Simulation summary

[r2SCAN, harmonic] AgIn₅S₈ [F4̄3m], element: Ag, at: L: RMS displacement of Ag along one axis at 0 K (r2SCAN) = 0.0486 Å, RMS displacement of Ag along one axis at 298 K (r2SCAN) = 0.138 Å